DFT results

compound & space group & system & theory & remark & result \\
\hline
CdCsCl$_2$Br & P4/mmm, #123 & neutral vacancy on the Cl sublattice (V$_{\mathrm{Cl}}$), 40-atom cell & hybrid DFT (HSE06) & - & computed energy separation between the highest filled and lowest empty states 0.000 eV \\
Sn$_4$TiS$_8$Se$_2$ & C2/m, #12 & freestanding sheet, 2 layers & r2SCAN+D3(BJ) & - & mean nearest-neighbor separation 2.545 Å; z$_{max}$ − z$_{min}$ of the atomic positions 9.240 Å; mean interlayer spacing ⟨d⟩ 6.032 Å \\
Se$_2$S & P2$_1$, #4 & substitutional As impurity at the Se site (As$_{\mathrm{Se}}$) (site 2 of 2), 1 in 24 & evGW0@r2SCAN & doubtful & computed largest energy gap near the Fermi level 1.325 eV \\
barium iridium arsenide BaIr$_2$As$_2$ & I4/mmm, #139 & - & optB88-vdW & - & near-Fermi-level density of states (DOS, window half-width ≈ 0.2 eV) 0.545 states/eV per atom \\
BiK$_3$As$_6$Se$_{12}$ & P$\bar{3}$, #147 & - & DFT (PBEsol) & - & computed largest energy gap near the Fermi level 1.408 eV; computed energy separation between the highest filled and lowest empty states 1.408 eV \\
PtAu4Ag4 & I4/mmm & (001) surface, 4.1 Å film & HSEsol & doubtful & WF 4.9 eV \\
In$_2$Ga$_2$P$_3$As & Cmm2, #35 & - & HSEsol & - & volume 23 Å3/atom \\
Cd5ZnSTe5 & Pmm2 & neutral S interstitial, 24-atom cell, from the pure elements & PBEsol+D3(BJ) & doubtful: it includes the strain energy of another functional's geometry & formation energy 0.3 eV \\
intermetallic Sc$_3$In$_2$Al & P4/mmm, #123 & substitutional Cd impurity at the In site (Cd$_{\mathrm{In}}$), 1 in 8 & mBEEF & doubtful: it includes the strain energy of another functional's geometry & ΔE$_{sub}$ 0.3 eV \\
monoclinic W₂ReS₆ & Cm, no. 8 & 2D sheet, 1 layer & r2SCAN+D3(BJ) & - & near-Fermi-level density of states (DOS, window half-width ≈ 0.2 eV) 0.476 states/eV per atom \\
Mg4FeRh5 & P4/mmm & (101) surface, 6.0 Å film & DFT (r2SCAN) & - & mean nearest-neighbor separation 2.585 Å; slab thickness d between the centres of the outermost atoms 5.761 Å; min. internuclear distance 2.463 Å \\
copper(II) tantalate (CuTa$_2$O$_6$) & Imm2, #44 & (100) facet, 8.5 Å film & DFT (PBEsol) & - & ionization energy 6.8 eV \\
InGa5Sb6 & R3 & As substituting for Sb (site 4 of 4), 1 in 24 & hybrid DFT (HSE06) & doubtful: it includes the strain energy of another functional's geometry & ΔE$_{sub}$ -0.1 eV \\
MoTaS$_3$Te & P2/m, #10 & freestanding sheet, 1 layer & MS0 & doubtful: it includes the strain energy of another functional's geometry & formation energy per atom -0.7 eV per atom \\
gallium niobate (GaNbO$_4$) & Pnc2, #30 & (010) facet, 9.3 Å film & LAK & - & ionization energy 9.1 eV \\
ω-titanium & - & substitutional Zn dopant (Zn$_{\mathrm{Ti}}$) (11-fold site), 1 in 36 & DFT (r2SCAN) & - & near-Fermi-level density of states (DOS, window half-width ≈ 0.4 eV) 1.037 states/eV per atom \\